First-principles data

formula	functional	dipole moment [D]
gaseous Y(CH3O)Cp2	ωB97X-D3(BJ)	0.24